Calculations on an O atom (bonded to 3 Ga; 2.70 Å from the defect) at an O vacancy holding one H (charge +1; as H on metal; the missing O was bonded to 3 Ga; nearest metals Ga at 1.9 Å, Ga at 2.0 Å, Ga at 2.4 Å, Ga at 2.8 Å and Ga at 3.6 Å) in non-crystalline Ga2O3 with LAK on r2SCAN geometries (remark: such values missed their lab check; a learned potential made the glass) yield a quadrupole coupling C_Q of ¹⁷O of 5.73 MHz.

With LAK on r2SCAN geometries, we obtain for an O atom (bonded to 1 In and 3 Zn; 3.24 Å from the defect) at an O vacancy (charge 0; the missing O was bonded to 4 Zn; nearest metals Zn at 1.6 Å, Zn at 1.8 Å, Zn at 1.9 Å, Zn at 2.6 Å and Ga at 3.5 Å) in amorphous In-Ga-Zn oxide (In:Ga:Zn = 1:3:6) (remark: such values missed their lab check; a learned potential made the glass) a quadrupole coupling C_Q of ¹⁷O of -0.96 MHz.

With HSE06 on r2SCAN geometries, we obtain for an O atom (bonded to 4 Zn; 2.66 Å from the defect) at an O vacancy with one H 2.5 Å away (charge -1; as H on metal; the missing O was bonded to 1 In and 3 Zn; the metals nearest to the vacant site are Zn at 1.5 Å, Zn at 1.7 Å, In at 2.1 Å, Zn at 2.1 Å and Zn at 3.1 Å) in amorphous InZnO_x (In/Zn = 1/3) (remark: such values missed their lab check; a learned potential made the glass; it may ionize in a larger cell; metals trap two of the electrons, and in HSE06 such forms are almost never as stable as charge +1) a quadrupole coupling C_Q of ¹⁷O of -1.24 MHz.

With HSE06 on r2SCAN geometries, we obtain for an O atom (bonded to 3 In and 1 Ga at 1.91 to 2.30 Å) in amorphous InGaO_x (In/Ga = 2/1) (defect-free, quenched sample 6) (remark: such values missed their lab check; a learned potential made the glass) a quadrupole coupling C_Q of ¹⁷O of -2.32 MHz.

Calculations on an O atom (bonded to 4 Zn at 1.94 to 2.03 Å) in amorphous GaZnO_x (Ga/Zn = 1/2) (defect-free, quenched sample 5) with HSE06 on r2SCAN geometries (remark: such values missed their lab check; a learned potential made the glass) yield a quadrupole coupling C_Q of ¹⁷O of 1.35 MHz.

With LAK on r2SCAN geometries, we obtain for an O atom (bonded to 2 Ga and 1 Zn; 3.91 Å from the defect) at interstitial H (charge -1; as H on metal; nearest metals Ga at 1.6 Å, Zn at 1.8 Å, Ga at 3.1 Å, In at 3.2 Å and Ga at 3.3 Å) in amorphous In-Ga-Zn oxide (In:Ga:Zn = 1:3:2) (remark: such values missed their lab check; a learned potential made the glass; usually not the lowest form at this charge) a quadrupole coupling C_Q of ¹⁷O of 5.43 MHz.

Calculations on an O atom (bonded to 3 In; 2.96 Å from the defect) at interstitial H (charge +1; as a hydroxyl; nearest metals In at 2.7 Å, In at 2.7 Å, In at 2.7 Å, In at 3.2 Å and In at 3.2 Å) in amorphous indium gallium zinc oxide with an atomic ratio of In:Ga:Zn = 10:1:1 with LAK on r2SCAN geometries (remark: such values missed their lab check; a learned potential made the glass; the structure isn't a minimum in HSE06) yield a quadrupole coupling C_Q of ¹⁷O of -1.69 MHz.

Calculations on an O atom (bonded to 1 Ga and 3 Zn at 1.89 to 2.22 Å) in amorphous In-Ga-Zn oxide (In:Ga:Zn = 2:1:2) (defect-free, quenched sample 6) with HSE06 on r2SCAN geometries (remark: such values missed their lab check; a learned potential made the glass) yield a quadrupole coupling C_Q of ¹⁷O of -2.08 MHz.

Calculations on an O atom (bonded to 3 In and 1 Zn; 3.24 Å from the defect) at an O vacancy holding two H (charge +2; as one H on metal and a hydroxyl; the missing O was bonded to 3 In; nearest metals In at 2.0 Å, In at 2.3 Å, In at 2.7 Å, Zn at 2.8 Å and In at 3.5 Å) in amorphous In-Zn oxide (In:Zn = 5:1) with r²SCAN (remark: such values missed their lab check; a learned potential made the glass) yield a quadrupole coupling C_Q of ¹⁷O of -2.64 MHz and a field-gradient asymmetry η of 0.56.

With r²SCAN, we obtain for an O atom (bonded to 2 In and 2 Zn; 3.24 Å from the defect) at an O vacancy holding one H (charge -1; as H on metal; the missing O was bonded to 3 In; nearest metals In at 1.8 Å, In at 2.0 Å, In at 3.0 Å, In at 3.5 Å and Zn at 3.5 Å) in amorphous In-Zn oxide (In:Zn = 2:1) (remark: such values missed their lab check; a learned potential made the glass; it may ionize in a larger cell; metals trap two of the electrons, and in HSE06 such forms are almost never as stable as charge +1; includes a lasting rearrangement of the glass) a quadrupole coupling C_Q of ¹⁷O of 2.26 MHz and a field-gradient asymmetry η of 0.49.

Calculations on an O atom (bonded to 1 In and 2 Ga; to 2 In and 2 Ga without the defect; 2.22 Å from the defect) at an O vacancy holding two H (charge +2; as one H on metal and a hydroxyl; the missing O was bonded to 2 In and 2 Ga; nearest metals Ga at 1.9 Å, Ga at 2.4 Å, In at 2.5 Å, In at 3.0 Å and In at 3.4 Å) in amorphous indium gallium zinc oxide with an atomic ratio of In:Ga:Zn = 2:3:1 with r²SCAN (remark: such values missed their lab check; a learned potential made the glass) yield a quadrupole coupling C_Q of ¹⁷O of 5.43 MHz and a field-gradient asymmetry η of 0.27.

With LAK on r2SCAN geometries, we obtain for an O atom (bonded to 1 In and 2 Zn; 3.38 Å from the defect) at an O vacancy holding one H (charge -1; as H on metal; the missing O was bonded to 1 In and 3 Zn; nearest metals Zn at 1.7 Å, In at 1.8 Å, Zn at 2.2 Å, Zn at 2.5 Å and Zn at 3.5 Å) in amorphous In-Ga-Zn oxide (In:Ga:Zn = 1:1:2) (remark: such values missed their lab check; a learned potential made the glass; it may ionize in a larger cell; metals trap two of the electrons, and in HSE06 such forms are almost never as stable as charge +1) a quadrupole coupling C_Q of ¹⁷O of 4.25 MHz.

Calculations on an O atom (bonded to 2 In and 2 Zn at 1.93 to 2.25 Å) in amorphous InZnO_x (In/Zn = 1/2) (defect-free, quenched sample 3) with HSE06 on r2SCAN geometries (remark: such values missed their lab check; a learned potential made the glass) yield a quadrupole coupling C_Q of ¹⁷O of -1.55 MHz.

Calculations on an O atom (bonded to 2 In and 1 Ga; 3.54 Å from the defect) at interstitial H (charge +1; as a hydroxyl; nearest metals Zn at 2.4 Å, In at 2.5 Å, Zn at 2.7 Å, In at 2.7 Å and Ga at 3.0 Å) in amorphous In-Ga-Zn oxide (In:Ga:Zn = 2:1:3) with r²SCAN (remark: such values missed their lab check; a learned potential made the glass; includes a lasting rearrangement of the glass) yield a quadrupole coupling C_Q of ¹⁷O of 5.31 MHz and a field-gradient asymmetry η of 0.41.

With r²SCAN, we obtain for an O atom (bonded to 4 In at 2.11 to 2.44 Å) in non-crystalline In2O3 (defect-free, quenched sample 5) (remark: such values missed their lab check; a learned potential made the glass) a quadrupole coupling C_Q of ¹⁷O of -2.99 MHz and a field-gradient asymmetry η of 0.76.

Calculations on an O atom (bonded to 3 Ga at 1.84 to 1.96 Å) in amorphous In-Ga oxide (In:Ga = 1:5) (defect-free, quenched sample 8) with r²SCAN (remark: such values missed their lab check; a learned potential made the glass) yield a quadrupole coupling C_Q of ¹⁷O of 6.19 MHz and a field-gradient asymmetry η of 0.33.